Relaxed structures from a DFT study of the aqueous oxidation of the In-As bond of In(OH)2(H2O)-AsH2 (a cluster model of InAs) by H2O2; 4 further explicit waters, multistep oxidation

They can include metastable forms and fragments. Learned potentials proposed many of the starting structures.

An intermediate (1 As, 16 H, 1 In and 9 O atoms, singlet), relaxed in B3LYP-D4 in a continuum of water:
27
pbc="F F F"
O -0.659 1.723 0.359
In 0.191 -0.095 1.321
O -1.486 0.695 -1.946
O -1.551 -1.261 1.202
As 1.575 0.53 3.413
O 0.508 -1.17 -1.543
O 1.301 -0.806 -0.378
O -3.478 -0.562 -0.518
O 1.476 3.267 -0.05
O 2.835 1.216 -1.182
O -0.899 -3.215 -0.491
H 0.045 -1.999 -1.242
H -0.77 0.017 -1.895
H -1.004 1.454 -0.545
H -1.866 -1.495 2.088
H 2.828 0.704 2.558
H 1.89 -0.938 3.695
H -0.347 -3.88 -0.053
H -2.275 0.236 -1.568
H -2.804 -0.849 0.16
H 0.085 2.371 0.192
H 1.361 3.963 -0.714
H 2.041 2.576 -0.487
H 2.287 0.43 -0.893
H 3.72 1.057 -0.821
H -1.182 -2.587 0.232
H -3.826 -1.384 -0.894

An intermediate (1 As, 16 H, 1 In and 9 O atoms, singlet), relaxed in B3LYP-D4 in a continuum of water:
27
pbc="F F F"
O -1.818 0.342 -0.937
In -0.363 -1.138 -0.552
O -0.25 -2.791 -1.776
O 1.175 0.016 -1.808
As 0.759 -0.693 1.783
O 1.129 2.85 1.017
O 2.032 0.47 1.781
O -2.007 -2.395 0.636
O 3.451 0.171 -0.406
O -0.074 2.392 -1.429
O -3.468 -0.173 1.102
H -2.273 0.151 -1.771
H 0.422 -2.632 -2.456
H 2.064 0.029 -1.349
H 0.855 0.958 -1.787
H 1.297 -1.945 2.434
H -0.257 -0.235 2.803
H 1.905 3.424 0.942
H 1.487 1.959 1.315
H -2.688 -1.72 0.9
H -2.469 -3.024 0.059
H 3.954 -0.655 -0.34
H 2.965 0.261 0.475
H -0.821 1.775 -1.219
H 0.333 2.606 -0.554
H -4.397 -0.146 0.828
H -2.945 0.141 0.31

An intermediate (1 As, 16 H, 1 In and 9 O atoms, singlet), relaxed in B3LYP-D4 in a continuum of water:
27
pbc="F F F"
O -0.497 -1.978 -1.192
In 0.639 -0.141 -0.388
O 1.616 -0.049 -2.228
O -1.219 0.781 -0.043
As 2.019 2.106 0.625
O 0.71 0.08 3.32
O 1.85 2.339 2.405
O 1.424 -1.315 1.14
O -3.016 -1.003 -0.844
O 0.439 -1.843 -3.755
O -1.908 0.572 2.542
H -0.283 -2.063 -2.157
H 1.884 0.859 -2.432
H -1.185 1.72 -0.281
H -1.683 0.648 1.571
H 3.52 2.238 0.476
H 1.627 3.491 0.166
H 0.989 -0.514 2.568
H -2.475 -0.205 -0.588
H 1.058 -2.211 1.082
H -0.249 0.232 3.148
H -0.192 -1.446 -4.373
H -3.459 -0.762 -1.671
H -1.467 -1.777 -1.145
H 0.921 -1.073 -3.334
H 1.426 1.516 2.784
H -2.489 -0.201 2.605

An intermediate (1 As, 16 H, 1 In and 9 O atoms, singlet), relaxed in B3LYP-D4 in a continuum of water:
27
pbc="F F F"
O -1.357 1.977 0.216
In -0.624 -0.185 0.951
O -0.002 -2.494 0.876
O -2.521 -0.914 0.45
As 0.589 0.526 3.126
O -0.398 0.656 -1.982
O 0.39 -0.066 -0.995
O -2.385 -1.137 -2.187
O 0.808 3.443 0.99
O 2.341 1.711 -0.469
O 0.803 -2.581 -1.702
H -1.128 0.003 -2.183
H 0.351 -2.697 -0.032
H -1.181 1.828 -0.74
H -3.194 -0.243 0.642
H 1.949 0.247 2.488
H 0.503 -0.877 3.722
H -2.029 -2.016 -2.385
H 0.736 -2.655 1.485
H -2.493 -1.115 -1.188
H -0.636 2.594 0.511
H 0.918 3.216 1.927
H 1.438 2.844 0.511
H 1.655 1.017 -0.678
H 3.002 1.253 0.072
H 0.718 -1.593 -1.571
H 1.746 -2.742 -1.857

The products' complex (1 As, 16 H, 1 In and 9 O atoms, singlet), relaxed in B3LYP-D4 in a continuum of water:
27
pbc="F F F"
O 0.133 1.557 -1.221
In -0.552 0.254 0.511
O 0.991 -2.472 2.482
O -1.288 2.012 1.334
As 2.799 0.539 1.037
O -0.051 -2.3 -2.19
O 1.348 -0.529 0.766
O -1.768 -0.988 -0.632
O 0.503 0.07 -3.42
O -1.899 3.373 -0.879
O -1.2 -0.927 2.41
H -0.545 2.26 -1.365
H 0.687 -2.556 -1.616
H 1.558 -2.336 3.255
H -1.915 1.813 2.046
H 3.841 -0.534 0.693
H 2.961 0.269 2.543
H -2.024 -1.421 2.271
H 1.264 -1.765 1.818
H -2.28 -0.448 -1.254
H 0.255 1.055 -2.075
H 0.382 -0.839 -3.038
H 1.423 0.101 -3.723
H -1.633 4.301 -0.793
H -1.781 2.977 0.03
H -0.494 -1.608 2.587
H -0.713 -1.86 -1.576

The reactants' complex (1 As, 16 H, 1 In and 9 O atoms, singlet), relaxed in B3LYP-D4 in a continuum of water:
27
pbc="F F F"
O -0.122 -1.174 1.291
In 0.582 -1.617 -0.775
O 0.381 0.375 -1.489
O 1.245 2.055 0.35
As 2.897 -2.752 -0.588
O -2.825 -0.262 -1.371
O -2.128 0.647 -2.255
O 1.885 0.297 2.324
O -1.254 -2.303 -1.527
O -2.251 0.39 1.231
O -1.152 2.923 1.332
H 0.602 -0.677 1.762
H 0.92 0.489 -2.287
H 1.862 2.687 -0.048
H 0.948 1.442 -0.394
H 3.205 -2.471 -2.057
H 2.314 -4.128 -0.902
H -1.911 1.317 1.269
H -2.283 -1.127 -1.446
H 1.792 0.988 1.621
H 2.724 -0.15 2.133
H -1.533 -3.122 -1.09
H -1.168 0.594 -1.94
H -0.931 -0.573 1.303
H -2.521 0.242 0.293
H -1.031 3.217 2.248
H -0.244 2.695 1.011

The reactants' complex (1 As, 16 H, 1 In and 9 O atoms, singlet), relaxed in B3LYP-D4 in a continuum of water:
27
pbc="F F F"
O 1.734 -1.631 0.601
In 0.43 0.301 1.111
O -2.567 2.188 -1.101
O -1.265 -0.972 0.904
As 1.657 0.895 3.313
O -2.175 -0.48 -1.471
O -0.961 -0.681 -2.231
O 2.8 -0.662 -1.746
O -0.344 -3.404 0.381
O 0.749 0.809 -0.925
O -1.039 2.2 1.117
H -2.445 1.233 -1.34
H -1.892 -0.716 -0.52
H 1.115 -2.38 0.419
H -1.916 -0.823 1.606
H 1.629 2.39 3.002
H 3.024 0.714 2.657
H -1.628 2.219 1.887
H -2.139 2.687 -1.813
H 3.649 -0.219 -1.603
H 2.211 -1.449 -0.245
H -0.609 -3.624 -0.524
H -0.819 -2.551 0.594
H 0.636 1.759 -1.075
H -0.304 -0.055 -1.781
H -1.634 2.232 0.316
H 2.104 0.022 -1.533
